DFT results

Task: estimate the r2SCAN meta-GGA result for Ti-doped Σ9 (221)[1-10] symmetric tilt grain boundary of fcc Rh (on a Rh site at a distance of 3.6 Å from the grain boundary plane, 1 solute atom per 0.87 nm² of boundary) (remark: this method missed its lab check).
Answer: segregation energy from a substitutional site in bulk Rh (negative if bound) -0.18 eV